Compound	Space group	System	Functional	Remark	Result
CdHg₂Te₃	C2, #5	-	DFT-PBEsol	-	harmonic average of the effective mass of holes over crystal directions 0.524 m₀
InGa₃Se₃S	P3m1, #156	at a pressure of 3 GPa	PBE+D3(BJ)	-	harmonic average of the effective mass of holes over crystal directions 0.220 m₀
TiSi2O6	C222	-1.5% biaxial strain in the (100) plane	optB88-vdW	doubtful: the cell isn't fully relaxed	harmonic average of the effective mass of holes over crystal directions 2.002 m₀; strain energy 3.625 meV/atom; average in-plane stress (tensile positive) -2.226 GPa
La₃ScO₆	Cm, #8	-	r2SCAN+rVV10	-	harmonic average of the effective mass of holes over crystal directions 1.930 m₀
Zr2N2O	I4/mmm	-	DFT-PBE	doubtful	harmonic average of the effective mass of holes over crystal directions 0.676 m₀
GeSi4C5	I-4	-	AM05	-	harmonic average of the effective mass of holes over crystal directions 0.469 m₀
GeS2	Ibam	+2.4% biaxial strain in the (001) plane	SCAN	-	harmonic average of the effective mass of holes over crystal directions 2.097 m₀
cubic perovskite PbSnO3	Pm-3m	-	DFT-PBEsol	doubtful	harmonic average of the effective mass of holes over crystal directions 1.479 m₀
beta-Ge3N4	P63/m	+3% uniaxial strain along [0001]	DFT-PBEsol	-	harmonic average of the effective mass of holes over crystal directions 1.341 m₀; strain energy 11.71 meV/atom; uniaxial stress (tension positive) 10.09 GPa
BaTe2	I4/mcm	+2% biaxial strain in the (001) plane, other dimensions held	DFT-PBEsol	-	harmonic average of the effective mass of holes over crystal directions 0.386 m₀; strain energy 7.130 meV/atom; average in-plane stress (tensile positive) 1.505 GPa
Mg₄SnSiO₈	P3m1, #156	-	revTPSS	-	harmonic average of the effective mass of holes over crystal directions 3.188 m₀
Sc₃InAl₂N₆	C2, #5	-3% strain along [001], no Poisson relaxation	DFT-PBEsol	-	harmonic average of the effective mass of holes over crystal directions 0.520 m₀; strain energy 13.91 meV/atom; uniaxial stress (tension positive) -14.23 GPa
LuScO₂Br₂	P4mm, #99	-	PBE+D3(BJ)	doubtful	harmonic average of the effective mass of holes over crystal directions 0.784 m₀
CaAgOF	P4/nmm, #129	-	DFT-PBE	doubtful	harmonic average of the effective mass of holes over crystal directions 1.310 m₀
MgHfO3	Cm	-	DFT (LDA)	doubtful	harmonic average of the effective mass of holes over crystal directions 1.293 m₀
WMo₃S₈	-	2D sheet, uniaxially strained by +1.5% along a shortest lattice vector	GLLB-SC	-	harmonic average of the effective mass of holes over crystal directions 2.099 m₀
Li₄TiO₄	Cmcm, #63	uniaxially strained by -1% along [001]	PBE+U	doubtful	harmonic average of the effective mass of holes over crystal directions 2.551 m₀
PbCdSe₂	R-3m, #166	-	DFT-r2SCAN	-	harmonic average of the effective mass of holes over crystal directions 0.404 m₀
Mg2TiGeO6	R3	-1.6% biaxial strain in the (10-10) plane	PBE+U	doubtful	harmonic average of the effective mass of holes over crystal directions 1.769 m₀
AlN	-	(10-10) in-plane biaxial strain of +1%, no out-of-plane cell relaxation	revPBE+D3(BJ)	-	harmonic average of the effective mass of holes over crystal directions 0.673 m₀; strain energy 3.042 meV/atom; average in-plane stress (tensile positive) 4.633 GPa
Sc₂Ga₂AlN₅	R3m, #160	-	DFT-PBEsol	-	harmonic average of the effective mass of holes over crystal directions 0.657 m₀
MoSeTe	P-6m2, #187	-	optB88-vdW	-	harmonic average of the effective mass of holes over crystal directions 1.082 m₀
gamma-Na₂Si₂O₅	I4₁/a, #88	-	DFT-PBEsol	-	harmonic average of the effective mass of holes over crystal directions 5.687 m₀
ZnSnO₂	I4mm, #107	-	LDA+U	-	harmonic average of the effective mass of holes over crystal directions 0.529 m₀